According to r²SCAN, Pt5PdGe2Si (space group Amm2) (remark: doubtful: it includes the strain energy of another functional's geometry) has an E_form of -0.52 eV/atom.
At the GGA-PBE level, cubic LaH3 (+1% uniaxial strain along [110], other dimensions held) (remark: doubtful) shows a DOS within ~0.2 eV of E_F of 0.023 states/eV per atom.
According to GGA-PBEsol, SiNi3 (space group Pm-3m, #221) (on the lattice of PtNi3) has a Fermi-surface average of v_F of 1.542 10⁵ m/s, a maximum spin magnetic moment on a single atom of 0.000 Bohr magnetons, a direction-averaged Drude plasma frequency of 1.635 eV and a ρ_0λ averaged over transport directions of 27.29 10⁻¹⁶ Ω m².
According to GGA-PBE, GaInSe3 (space group R-3, #148) has a K_0 of 59 GPa.
At the LDA level, W2Hf2N5 (space group C2/m, #12) (+1.5% biaxial strain in the (001) plane) shows a longest center-to-vertex distance in the N coordination polyhedron of 2.237 Å and an ε_zz (z normal to the (001) plane) of -1.095 %.
According to GGA-PBE, AuCu2Sn (space group Amm2) (-1% biaxial strain in the (001) plane) has a longest center-to-vertex distance in the Sn coordination polyhedron of 3.205 Å and an ε_zz (z normal to the (001) plane) of 1.855 %.
At the LDA level, SnGe3S4 (space group Cm, #8) shows an atomic volume of 20.2 Å³ per atom.
At the GGA-PBEsol level, Ni3CoSi8 (space group Cmmm, #65) (+4.5% uniaxial strain along [010], other dimensions held) shows a DOS within ~0.4 eV of E_F of 0.233 states/eV per atom and a uniaxial normal stress (compression negative) of 8.646 GPa.